{"formula": "Sr5GeBi2", "sg": "Pnma", "xc": "HSE06", "calculated least direct gap [eV]": 0.58, "calculated band gap with spin-orbit coupling [eV]": 0.36, "calculated least direct gap with spin-orbit coupling [eV]": 0.36}
{"formula": "VPuO3", "sg": "P21/c", "xc": "r2SCAN+U", "calculated least direct gap [eV]": 1.04, "calculated band gap with spin-orbit coupling [eV]": 0.81}
{"formula": "Cs2Sr2SbP", "sg": "P4mm", "xc": "HSE06", "calculated least direct gap [eV]": 1.99, "calculated band gap with spin-orbit coupling [eV]": 1.86, "calculated least direct gap with spin-orbit coupling [eV]": 1.86}
{"formula": "CdBi2F12", "sg": "P-1", "xc": "r2SCAN+rVV10", "calculated least direct gap [eV]": 3.10, "calculated band gap with spin-orbit coupling [eV]": 3.09}
{"formula": "Al2MgB28", "sg": "P1", "xc": "r2SCAN", "calculated least direct gap [eV]": 1.13}
{"formula": "NpHBr6", "sg": "C2/m", "xc": "HSE06", "calculated least direct gap [eV]": 1.71}
{"formula": "RbCrO3Cl", "sg": "P21/c", "xc": "HSE06", "calculated least direct gap [eV]": 4.40, "calculated band gap with spin-orbit coupling [eV]": 4.39}
{"formula": "U3K3GeS8", "sg": "R-3m", "xc": "HSE06", "calculated least direct gap [eV]": 0.89}